DFT (LDA) predicts that an antiparallel bilayer of H-WTe2 in AbA AcA stacking (stacking order: bottom → top, anions: uppercase) (remark: not checked against measurements) has a relative energy with respect to AbA BaB stacking of 104.97 meV per unit cell and a vertical separation between the closest atomic planes of neighboring layers of 4.153 angstrom.